DFT results

compound; space group; functional; bulk modulus B [GPa]; experiment
Mg4Se2I3Br; Cm; r2SCAN+D3(BJ); 25; -
CCl2Se4; Pna21; PET-OMat-S+D3(BJ) (machine-learned potential); 12; -
Rh2Al3; P-3m1; HSE06; 163; -
CoCl2; P-3m1; optB88-vdW; 28; CoCl2 (R-3m): bulk modulus 22.9 GPa